Calculated properties

At the the study of doping limits (r2SCAN+rVV10, against HSE06's band edges) level, Mg2Cd3Se5 [Cmc21] shows a p-type doping limit above the VBM of 0.06 eV and an E_CBM − E_pin for n-type doping of -0.47 eV.

According to the study of doping limits (r2SCAN, against HSE06's band edges), monoclinic AlN3SiSr [Cc, no. 9] has a p-type doping limit above the VBM of 0.78 eV and an E_CBM − E_pin for n-type doping of 1.53 eV.